Crystal & Symmetry & Theory & Remark & ω_max(Γ) [cm⁻¹] \\
\hline
Lu3Sc3P2As3Sb & Cm & PET-MAD-S 1.6 (machine-learned potential) & without LO-TO splitting & 299 \\
CoPt₂TiGe₂ & P6̄m2 & DFT-r2SCAN & doubtful; without LO-TO splitting & 251 \\
Ti2Rh2In & P4/mbm & MACE-MPA-0 (machine-learned potential) & without LO-TO splitting & 276 \\
SnCdPbS₃ & P3m1 & PET-OMAD-S (machine-learned potential) & without LO-TO splitting & 258 \\